{"formula": "LaY7O12", "sg": "C2/c", "xc": "HSE06, with r2SCAN's spin-orbit correction", "calculated absorber energy bandgap (E_g) in the photodiode [eV]": 5.57}
{"formula": "ilmenite-type SnMgO3", "sg": "R-3", "xc": "HSE06, with r2SCAN's spin-orbit correction", "calculated absorber energy bandgap (E_g) in the photodiode [eV]": 4.51}
{"formula": "SnZnAg2Te4", "sg": "I-4", "xc": "HSE06, with r2SCAN's spin-orbit correction", "calculated absorber energy bandgap (E_g) in the photodiode [eV]": 0.72}
{"formula": "rock-salt BaTe", "sg": "Fm-3m", "case": "wavelength: 248, thickness: 2000, diameter: 80, bias: 5, gap: HSE06, bands: semilocal, electron mobility: 30, permittivity: 13", "xc": "HSE06, with r2SCAN's spin-orbit correction", "remark": "with an input set by hand", "calculated absorber energy bandgap (E_g) in the photodiode [eV]": 2.08}
{"formula": "AlGeO3", "sg": "P-31m", "xc": "HSE06, with r2SCAN's spin-orbit correction", "calculated absorber energy bandgap (E_g) in the photodiode [eV]": 5.04}
{"formula": "Al3LuC3", "sg": "P63/mmc", "xc": "HSE06, with r2SCAN's spin-orbit correction", "calculated absorber energy bandgap (E_g) in the photodiode [eV]": 0.69}
{"formula": "TlIBr", "sg": "Pnna", "case": "wavelength: 355, thickness: 2000, diameter: 50, bias: 3, gap: HSE06, bands: semilocal", "xc": "HSE06, with r2SCAN's spin-orbit correction", "calculated absorber energy bandgap (E_g) in the photodiode [eV]": 1.82}
{"formula": "beta-Hf2O9P2", "case": "wavelength: 248, thickness: 2000, diameter: 80, bias: 5, gap: HSE06, bands: semilocal", "xc": "HSE06, with r2SCAN's spin-orbit correction", "calculated absorber energy bandgap (E_g) in the photodiode [eV]": 6.70}
{"formula": "stannite InZn2CuS4", "sg": "I-42m", "xc": "HSE06, with r2SCAN's spin-orbit correction", "calculated absorber energy bandgap (E_g) in the photodiode [eV]": 2.03}
{"formula": "Li2SiO3", "sg": "Cmc21", "case": "wavelength: 193, thickness: 2000, diameter: 50, bias: 3, gap: HSE06, bands: semilocal, hole mobility: 1", "xc": "HSE06, without spin-orbit coupling", "remark": "with an input set by hand", "calculated absorber energy bandgap (E_g) in the photodiode [eV]": 7.17}
{"formula": "ZnGeO3 ilmenite", "xc": "HSE06, with r2SCAN's spin-orbit correction", "calculated absorber energy bandgap (E_g) in the photodiode [eV]": 4.42}
{"formula": "beta-GeS2", "sg": "P21/c", "case": "wavelength: 355, thickness: 2000, diameter: 50, bias: 3, gap: HSE06, bands: semilocal, hole mobility: 10.5", "xc": "HSE06, with r2SCAN's spin-orbit correction", "remark": "with an input set by hand", "calculated absorber energy bandgap (E_g) in the photodiode [eV]": 3.47}